DFT results

According to optB86b-vdW, untwisted double-layer MoS2 with staggered AbA BcB stacking order (under a vertical pressure of 8 GPa, sites lettered from the bottom, anions in capitals) (remark: not checked against measurements; sensitive to the choice of valence shells) has an interlayer spacing between the facing atomic planes of 2.536 Å.